Simulation summary

| compound | space group | system | theory | remark | result | expt. |
|---|---|---|---|---|---|---|
| Mn3AlC | Pm-3m | - | r2SCAN | - | DOS within ~0.4 eV of EF 0.526 states/eV per atom; spin polarization ratio near the Fermi energy -36.72 %; largest local magnetic moment (spin contribution) 3.244 Bohr magnetons | ordered moment 1.25 μB (perovskite type, for Mn) |
| BiIn | P4/nmm | (100) facet, 14.9 Å film | PBEsol | doubtful: it includes the strain energy of another functional's geometry | specific surface energy 0.50 J m-2 | - |